First-principles data

r2SCAN meta-GGA predicts that In3YSb2Te6 (#8) has a computed band gap of 0.75 eV.